crystal & symmetry & case & functional & remark & surface energy γ [J/m^2] \\
\hline
AgH$_3$NBr & P2$_1$/m, no. 11 & (010) facet, t$_{film}$ = 11.8 Å & PBEsol & - & 0.1 \\
CrRh$_5$ & P$\bar{6}$2m, no. 189 & (10$\bar{1}$0) facet, t$_{film}$ = 16.0 Å & PBEsol & - & 3.1 \\
CsKSiH$_6$ & F$\bar{4}$3m, no. 216 & (110) facet, t$_{film}$ = 5.7 Å & MS-B86bl & doubtful: it includes the strain energy of another functional's geometry & 0.1 \\
SrAc$_2$S$_2$H$_4$ & I4/mmm, no. 139 & (100) facet, t$_{film}$ = 8.3 Å & r²SCAN & - & 0.9 \\
AuInSb & P3m1, no. 156 & (11$\bar{2}$0) facet, t$_{film}$ = 6.1 Å & HSEsol & doubtful: it includes the strain energy of another functional's geometry & 0.6 \\
IrIn2 & Fm-3m & (110) surface, 4.5 Å film & optB88-vdW & doubtful: it includes the strain energy of another functional's geometry & 1.1 \\
Hf$_4$AlC$_2$Se & P$\bar{6}$m2, no. 187 & (11$\bar{2}$0) facet, t$_{film}$ = 6.6 Å & MACE-MPA-0 (machine-learned potential) & - & 1.8 \\
La3Cu & P4/mmm & (110) surface, 7.7 Å film & HSE06 & doubtful: it includes the strain energy of another functional's geometry & 0.7 \\
Ba$_2$MgF$_6$ & P$\bar{3}$m1, no. 164 & (10$\bar{1}$0) facet, t$_{film}$ = 14.9 Å & r2SCAN+SOC & doubtful: it includes the strain energy of another functional's geometry & 0.7 \\
Mn$_3$Co & Fm$\bar{3}$m, no. 225 & (110) facet, t$_{film}$ = 7.9 Å & PBEsol & doubtful & 2.5 \\
LaYNiCu & Amm2, no. 38 & (110) facet, t$_{film}$ = 8.5 Å & PBEsol & - & 1.0 \\
Sr$_4$Pt$_2$Au & R$\bar{3}$m, no. 166 & (0001) facet, t$_{film}$ = 8.5 Å & SCAN+rVV10 & doubtful: it includes the strain energy of another functional's geometry & 0.6 \\
MoRh & P4/mmm & (110) surface, 9.6 Å film & MS0 & doubtful: it includes the strain energy of another functional's geometry & 3.2 \\
La4N2SSe2 & C2/m & (010) surface, 6.0 Å film & PET-OMat-S (machine-learned potential) & - & 0.9 \\
Ti$_2$GeO$_6$ & C2/c, no. 15 & (010) facet, t$_{film}$ = 12.3 Å & SG4 & doubtful: it includes the strain energy of another functional's geometry & 1.4 \\
PtPdTeSe$_3$ & Pc, no. 7 & (010) facet, t$_{film}$ = 18.0 Å & HSE06 & doubtful: it includes the strain energy of another functional's geometry & 0.8 \\
In$_3$AsSSe$_2$ & Pmn2$_1$, no. 31 & (100) facet, t$_{film}$ = 6.2 Å & BEEF-vdW & doubtful: it includes the strain energy of another functional's geometry & 0.4 \\
MgPt$_2$Al & I4/mmm, no. 139 & (100) facet, t$_{film}$ = 6.1 Å & PET-OMat-S (machine-learned potential) & - & 1.3 \\
Pb$_7$Se$_6$Te & C2/m, no. 12 & (001) facet, t$_{film}$ = 9.6 Å & HSE06 & - & 0.2 \\
CuAl$_5$ & P4/mmm, no. 123 & (101) facet, t$_{film}$ = 13.6 Å & vdW-DF3-opt2 & doubtful: it includes the strain energy of another functional's geometry & 1.2 \\
W$_3$Cr & Fm$\bar{3}$m, no. 225 & (110) facet, t$_{film}$ = 8.7 Å & SCAN+rVV10 & doubtful: it includes the strain energy of another functional's geometry & 3.8 \\
La3Ni2Si3 & Cmcm & (001) surface, 7.6 Å film & HSE06 & doubtful: it includes the strain energy of another functional's geometry & 1.4 \\
Co8Ga & I4/mmm & (001) surface, 7.0 Å film & SOGGA & doubtful: it includes the strain energy of another functional's geometry & 2.9 \\
Ta2Ir2AlSb & I-42d & (110) surface, 6.4 Å film & HSEsol & doubtful: it includes the strain energy of another functional's geometry & 2.6 \\
YZr$_3$ & P6$_3$/mmc, no. 194 & (10$\bar{1}$1) facet, t$_{film}$ = 7.7 Å & SevenNet-l3i5 (machine-learned potential) & - & 0.9 \\
Pd$_2$Cu$_2$Sn & C2/m, no. 12 & (110) facet, t$_{film}$ = 10.1 Å & optB88-vdW & doubtful: it includes the strain energy of another functional's geometry & 1.4 \\
UCoP$_2$ & P4/nmm, no. 129 & (100) facet, t$_{film}$ = 3.6 Å & LDA & doubtful: it includes the strain energy of another functional's geometry & 1.8 \\
Ni$_8$N & Fm$\bar{3}$m, no. 225 & (111) facet, t$_{film}$ = 4.1 Å & MACE-MPA-0 (machine-learned potential) & - & 1.9 \\
Au$_2$AgZn$_4$ & R$\bar{3}$m, no. 166 & (0001) facet, t$_{film}$ = 13.8 Å & SevenNet-l3i5 (machine-learned potential) & - & 0.6 \\
CrMnAl & I4mm, no. 107 & (100) facet, t$_{film}$ = 7.1 Å & MS1 & doubtful: it includes the strain energy of another functional's geometry & 2.1 \\
Rb2Cd2SSe2 & C2/m & (110) surface, 4.1 Å film & HSE06 & - & 0.2 \\
Ga$_3$B$_2$NP$_4$ & R3m, no. 160 & (11$\bar{2}$0) facet, t$_{film}$ = 3.4 Å & HSE06 & doubtful: it includes the strain energy of another functional's geometry & 0.5 \\